First-principles data

| formula | space group | case | theory | remark | result |
|---|---|---|---|---|---|
| elementary step Si2H6* → 2 SiH3* on a tetragonal MoSi2(112) slab with Si termination and 6.5 Br/nm² preadsorbed | - | supercell area of 1.24 nm² | r2SCAN+rVV10//rev-vdW-DF2 | the same calculation in rev-vdW-DF2 missed its lab check on clean surfaces' barriers; the surface itself rearranges; the layer rearranges into a higher form than its reference, and a lower one may exist; the layer has a lower arrangement that the search missed; DFT didn't follow the whole path | reverse activation barrier from the separately adsorbed products 1.70 eV |
| cubic Rh (rhodium) | Fm-3m, No. 225 | interstitial N-N pair, 108-site cell, pair separation 2.88 Å, 2 common host neighbours, 6 Rh neighbours for each N | PBEsol on rescaled r2SCAN geometries | not checked against measurements | binding energy (positive if they attract) -0.246 eV |